{"compound": "In2TeO6", "space_group": "P321, #150", "system": "hydrogen in an interstitial position, at the defect's most favorable μ limit", "method": "r2SCAN with HSE06 band edges", "defect formation enthalpy with the Fermi energy at midgap [eV]": -0.80}
{"compound": "Ga3Al2P3S3", "space_group": "Pmm2, #25", "system": "sulfur-site nitrogen, 2h site at (0.5, 0.34, 0.73), under the most favorable growth conditions for the defect", "method": "r2SCAN with HSE06 band edges", "remark": "further charges may be stable", "defect formation enthalpy with the Fermi energy at midgap [eV]": 1.67}
{"compound": "wurtzite GaAs", "space_group": "P63mc", "system": "O on As's site, in the growth that favours it most", "method": "r2SCAN with HSE06 band edges", "remark": "further charges may be stable", "defect formation enthalpy with the Fermi energy at midgap [eV]": 2.30}
{"compound": "Al2GeSe", "space_group": "I-42d, #122", "system": "selenium antisite on the aluminum site, at the defect's most favorable μ limit", "method": "r2SCAN with HSE06 band edges", "remark": "further charges may be stable", "defect formation enthalpy with the Fermi energy at midgap [eV]": 3.00}
{"compound": "CsSb(PO4)2", "space_group": "P-3, #147", "system": "antimony-site thulium, at the defect's most favorable μ limit", "method": "r2SCAN with HSE06 band edges", "remark": "further charges may be stable", "defect formation enthalpy with the Fermi energy at midgap [eV]": 2.63}
{"compound": "Rb3Ac2BiS6", "space_group": "C2/m", "system": "Ni on Bi's site, in the growth that favours it most", "method": "r2SCAN+rVV10 with HSE06 band edges", "defect formation enthalpy with the Fermi energy at midgap [eV]": 1.73}
{"compound": "Föppl-structure Li2O2", "system": "lithium-site vacancy, at (x, y, z) = (1/3, 2/3, 0.25), Wyck. 2c, with the crystal's decomposition products as atomic reservoirs", "method": "r2SCAN with HSE06 band edges", "remark": "further charges may be stable", "defect formation enthalpy with the Fermi energy at midgap [eV]": 0.01}
{"compound": "Ba3Lu4O9", "space_group": "R32, #155", "system": "oxygen-site fluorine, 18f (0.01, 0.46, 0.44), growth conditions giving the lowest defect formation energy", "method": "r2SCAN with HSE06 band edges", "remark": "further charges may be stable; The perfect crystal gains by a distortion that a defect or a carrier set off in another calculation, so it is probably unstable at 0 K, and these numbers are for the undistorted form", "defect formation enthalpy with the Fermi energy at midgap [eV]": -0.69}